Computed values

| formula | symmetry | method | result |
|---|---|---|---|
| tetragonal TaTl3Se2S2 | P-42_1m | r2SCAN+rVV10 | density 7.19 g/cm3; ΔE vs. competing phases 1 meV/atom; cohesive energy (E_coh) 4.08 eV atom⁻¹ |
| rhombohedral Ca-Ni compound CaNi3 | R-3m | r²SCAN | modulus of elasticity in shear 54 GPa; modulus of elasticity in tension 140 GPa |